Calculated properties

| compound | theory | remark | result |
|---|---|---|---|
| vapor-phase elimination of atomic Cl from ZrClBr2 to give ZrBr2 | PBE0-D3(BJ)//ωB97X-D3(BJ) | not checked against measurements | bond dissociation energy at 0 K 5.19 eV |
| Ir(CH2CHCH2)(CO)* fragmentation step giving Ir(CO)* + CH2CHCH2* on an IrAl(110) slab with an Al/Ir mixed termination | rev-vdW-DF2 | this method missed its lab check | activation barrier from the adsorbed reactant 1.18 eV |